Computed values

r2SCAN predicts that Ba3Ga5 (P63/mmc) has an ε_2^inter(0.5 eV) of 46, an ε_2^inter(0.75 eV) of 24, an ε_2^inter(1 eV) of 20, an ε_2^inter(1.25 eV) of 27, an ε_2^inter(1.5 eV) of 21 and an ε_2^inter(2 eV) of 22.
r²SCAN+rVV10 gives SrSbAs (P2_1/m) a plasma frequency ω_p of 0.77 eV, a root-mean-square Fermi velocity of 6.04 ×10⁵ m/s, a product of resistivity and mean free path of 552 ×10⁻¹⁶ Ω m², a smallest intraband plasma frequency of 0.27 eV, a highest plasma frequency ω_p in any direction of 1.16 eV and a resistivity–mean free path product along the best axis of 265 ×10⁻¹⁶ Ω m².
HSE06 predicts that Na6CuF12 (R-3) has a calculated E_g (direct) of 3.09 eV.
r2SCAN gives Ga4PbBaO8 (Imm2) a Ga 4s orbital occupancy per atom of 0.5, a normalized first moment of the occupied Ga 4s projected density of states about the VBM of -5.76 eV, a Ga 4p orbital occupancy per atom of 0.8, a normalized first moment of the occupied Ga 4p projected density of states about the VBM of -3.59 eV, an O 2p orbital occupancy per atom of 5.0 and a normalized first moment of the occupied O 2p projected density of states about the VBM of -2.40 eV.
r2SCAN predicts that AlZnON (Pmc2_1) has a zz component of the Zn electric-field-gradient tensor in its principal axis system of -9.32 ×10²¹ V/m², an asymmetry parameter of the electric field gradient at Zn of 0.95, a magnitude of C_Q(Zn) of 27.5 MHz, a maximum zinc nuclear quadrupole resonance (NQR) frequency of 7.33 MHz, a zz component of the Al electric-field-gradient tensor in its principal axis system of -3.31 ×10²¹ V/m² and an asymmetry parameter of the electric field gradient at Al of 0.09.
r2SCAN gives Sc3AsPO (P2_1/m) a Sc–O nearest-neighbor distance of 2.06 Å, a Sc–P nearest-neighbor distance of 2.59 Å and a Sc–As nearest-neighbor distance of 2.72 Å.
r2SCAN predicts that AuRh2Ti2 (P4/mbm) has a real permittivity ε′ at 633 nm of 8.2 and an absorptive part ε_2 of the complex permittivity for 633 nm light of 25.
r2SCAN predicts that Zr4GaP (P4/mcc) has an unscreened Drude ħω_p of 3.03 eV, a smallest eigenvalue of the unscreened plasma frequency tensor of 2.66 eV, a lowest plasmon excitation energy of 17.70 eV, a solar energy absorption of an opaque layer of 42 %, a visible light transmittance of a 10 nm film of 24 % and a spectral width of the hyperbolic regime of 0.00 eV.